Computed values

At the r²SCAN level, Hf2Ta2O9 [P2/m] shows a shear modulus of 56 GPa and a Young's modulus of 153 GPa.

According to r²SCAN, Hf4Ti2RhIr5Bi2Sb4 [P-4m2] has a density of 12.39 g/cm³, an energy above competing phases of 29 meV/atom and a cohesive energy of 5.92 eV/atom.

According to phonons alone in r2SCAN, at 300 K, ZrN [P63/mmc] (spin-orbit: if heavy) has a phonon-limited resistivity at 300 K of 31.17 μΩ cm and a mean free path of electrons at 300 K in r2SCAN, with any correction for spin-orbit coupling of 17.4 nm. In experiments on ZrN (fcc, Fm-3m), the resistivity is 21 μΩ cm.

At the r2SCAN+rVV10 level, a SnNa2GeI3Br3(10-17) slab [R3] shows a surface energy of 0.20 J/m2.

According to r²SCAN, Ti4N5 [I4/m] has an energy of formation of -1.73 eV/atom.

At the r2SCAN, of the electrons alone, at long wavelengths level, Bi2As2O5S [P-1] shows a birefringence of 0.192 and a refractive index of 2.423.

According to Boltzmann equation in PET-MAD, on a structure that the potential relaxed and DFT didn't, with K's mass set to 23, Al2AgKO4 [P-3m1] (temperature: 300, mass of: K, mass: 23.0) has a share of the lattice thermal conductivity that is tunnelling between modes at 300 K by the Boltzmann equation in a learned potential, with one element's mass changed of 1.47 %, a share of the heat-carrying phonons' scattering that is by four-phonon collisions at 300 K by the Boltzmann equation in a learned potential, with one element's mass changed of 5.8 %, a free path beyond which half of the heat is carried at 300 K by the Boltzmann equation in a learned potential, with one element's mass changed of 26.1 nm, a lattice thermal conductivity along a at 300 K by the Boltzmann equation in a learned potential, with one element's mass changed of 28.81 W/(m K), a lattice thermal conductivity along b at 300 K by the Boltzmann equation in a learned potential, with one element's mass changed of 28.81 W/(m K) and a lattice thermal conductivity along c at 300 K by the Boltzmann equation in a learned potential, with one element's mass changed of 10.55 W/(m K).

According to HSE06, Sc2SnS4 [Pnma] has a calculated band gap of 1.62 eV.